hexagonal samarium rhodium boride (SmRh3B2) (P6/mmm) by DFT-r2SCAN → r2SCAN logarithmically averaged phonon energy ħω_log 14.0 meV, r2SCAN London penetration depth λL in the clean limit 52 nm, clean-limit coherence length (r2SCAN) 115 nm, relative width of the superconducting gap distribution on the Fermi surface (r2SCAN functional) 92 %, r2SCAN product λ⟨ω²⟩ of EPC constant and mean square phonon frequency 428 meV², thermodynamic critical magnetic field at 0 K 43 mT
tetragonal thorium rhodium germanide (ThRh2Ge2) (I4/mmm) by DFT-r2SCAN → r2SCAN logarithmically averaged phonon energy ħω_log 15.3 meV, r2SCAN London penetration depth λL in the clean limit 63 nm, clean-limit coherence length (r2SCAN) 324 nm, relative width of the superconducting gap distribution on the Fermi surface (r2SCAN functional) 54 %, r2SCAN product λ⟨ω²⟩ of EPC constant and mean square phonon frequency 173 meV²
NaPb4S5 (I4/m) by DFT-r2SCAN → r2SCAN logarithmically averaged phonon energy ħω_log 13.3 meV, r2SCAN London penetration depth λL in the clean limit 90 nm, clean-limit coherence length (r2SCAN) 192 nm, relative width of the superconducting gap distribution on the Fermi surface (r2SCAN functional) 49 %, r2SCAN product λ⟨ω²⟩ of EPC constant and mean square phonon frequency 150 meV²
rhombohedral intermetallic Sr2Rh3Pd (R-3m) by DFT-r2SCAN → r2SCAN logarithmically averaged phonon energy ħω_log 12.5 meV, r2SCAN London penetration depth λL in the clean limit 58 nm, clean-limit coherence length (r2SCAN) 288 nm, relative width of the superconducting gap distribution on the Fermi surface (r2SCAN functional) 163 %, r2SCAN product λ⟨ω²⟩ of EPC constant and mean square phonon frequency 96 meV²